Calculated properties

| formula | system | method | remark | result |
|---|---|---|---|---|
| gaseous B(O)Me | name: methyloxoboron | G0W0@ωB97X-D3(BJ)//ωB97X-D3(BJ) | - | ionisation energy of occupied level 1, counted from the highest, degenerate levels grouped 12.8 eV; ionisation energy of occupied level 2, counted from the highest, degenerate levels grouped 14.3 eV; ionisation energy of occupied level 3, counted from the highest, degenerate levels grouped 15.5 eV; ionisation energy of occupied level 4, counted from the highest, degenerate levels grouped 15.8 eV |
| gaseous Mo(dmae)2 | name: bis(2-dimethylaminoethoxo)molybdenum | G0W0@ωB97X-D3(BJ)//ωB97X-D3(BJ) | not checked against measurements; a ground state's spin is unsure | ionisation energy of occupied level 1, counted from the highest, degenerate levels grouped 5.4 eV; ionisation energy of occupied level 2, counted from the highest, degenerate levels grouped 6.2 eV; ionisation energy of occupied level 3, counted from the highest, degenerate levels grouped 6.7 eV; ionisation energy of occupied level 4, counted from the highest, degenerate levels grouped 7.0 eV; ionisation energy of occupied level 5, counted from the highest, degenerate levels grouped 8.3 eV; ionisation energy of occupied level 6, counted from the highest, degenerate levels grouped 8.5 eV |
| gaseous SiMe(NH2) | name: amido(methyl)silicon | G0W0@ωB97X-D3(BJ)//ωB97X-D3(BJ) | - | ionisation energy of occupied level 1, counted from the highest, degenerate levels grouped 8.5 eV; ionisation energy of occupied level 2, counted from the highest, degenerate levels grouped 10.8 eV; ionisation energy of occupied level 3, counted from the highest, degenerate levels grouped 12.3 eV; ionisation energy of occupied level 4, counted from the highest, degenerate levels grouped 14.2 eV; ionisation energy of occupied level 5, counted from the highest, degenerate levels grouped 17.0 eV |
| gaseous PbCl4 | name: lead tetrachloride | G0W0@ωB97X-D3(BJ)//ωB97X-D3(BJ) | - | ionisation energy of occupied level 1, counted from the highest, degenerate levels grouped 12.4 eV |
| gaseous SiF3(SMe) | name: trifluoro(methanethiolato)silane | G0W0@ωB97X-D3(BJ)//ωB97X-D3(BJ) | - | ionisation energy of occupied level 1, counted from the highest, degenerate levels grouped 10.4 eV; ionisation energy of occupied level 2, counted from the highest, degenerate levels grouped 12.3 eV; ionisation energy of occupied level 3, counted from the highest, degenerate levels grouped 13.8 eV; ionisation energy of occupied level 4, counted from the highest, degenerate levels grouped 15.6 eV; ionisation energy of occupied level 5, counted from the highest, degenerate levels grouped 15.8 eV; ionisation energy of occupied level 6, counted from the highest, degenerate levels grouped 16.2 eV |
| gaseous CoMe(CO)4 | name: tetracarbonyl(methyl)cobalt | G0W0@ωB97X-D3(BJ)//ωB97X-D3(BJ) | not checked against measurements | ionisation energy of occupied level 1, counted from the highest, degenerate levels grouped 8.4 eV; ionisation energy of occupied level 2, counted from the highest, degenerate levels grouped 9.7 eV; ionisation energy of occupied level 3, counted from the highest, degenerate levels grouped 10.1 eV; ionisation energy of occupied level 4, counted from the highest, degenerate levels grouped 13.6 eV; ionisation energy of occupied level 5, counted from the highest, degenerate levels grouped 15.0 eV; ionisation energy of occupied level 6, counted from the highest, degenerate levels grouped 15.2 eV |
| gaseous RuOF2 | name: difluorooxoruthenium | G0W0@ωB97X-D3(BJ)//ωB97X-D3(BJ) | not checked against measurements | ionisation energy of occupied level 1, counted from the highest, degenerate levels grouped 10.6 eV; ionisation energy of occupied level 2, counted from the highest, degenerate levels grouped 10.8 eV; ionisation energy of occupied level 3, counted from the highest, degenerate levels grouped 14.4 eV; ionisation energy of occupied level 4, counted from the highest, degenerate levels grouped 14.8 eV; ionisation energy of occupied level 5, counted from the highest, degenerate levels grouped 15.3 eV; ionisation energy of occupied level 6, counted from the highest, degenerate levels grouped 15.9 eV |
| gaseous BF(NH2)2 | name: diaminofluoroborane | G0W0@ωB97X-D3(BJ)//ωB97X-D3(BJ) | - | ionisation energy of occupied level 1, counted from the highest, degenerate levels grouped 9.9 eV; ionisation energy of occupied level 2, counted from the highest, degenerate levels grouped 11.6 eV; ionisation energy of occupied level 3, counted from the highest, degenerate levels grouped 14.1 eV; ionisation energy of occupied level 4, counted from the highest, degenerate levels grouped 15.6 eV; ionisation energy of occupied level 5, counted from the highest, degenerate levels grouped 15.9 eV; ionisation energy of occupied level 6, counted from the highest, degenerate levels grouped 16.0 eV |